First-principles data

| Compound | Space group | Method | Result |
|---|---|---|---|
| IrZnGa2 | Cmcm | r²SCAN | Ir-5d N(EF) per eV per Ir atom 0.50; Zn-3d N(EF) per eV per Zn atom 0.014; Ga-4s N(EF) per eV per Ga atom 0.038; Ga-4p N(EF) per eV per Ga atom 0.31 |
| Y2C electride | R-3m | r²SCAN+rVV10 | Y-4d N(EF) per eV per Y atom 0.51; C-2p N(EF) per eV per C atom 0.065 |
| ScIrAl | No. 62 | r²SCAN | Sc-3d N(EF) per eV per Sc atom 0.81; Ir-5d N(EF) per eV per Ir atom 0.31; Al-3p N(EF) per eV per Al atom 0.60 |
| CoTeI | No. 59 | r²SCAN+rVV10 | Co-3d N(EF) per eV per Co atom 0.33; Te-5s N(EF) per eV per Te atom 0.010; Te-5p N(EF) per eV per Te atom 0.19; I-5p N(EF) per eV per I atom 0.29 |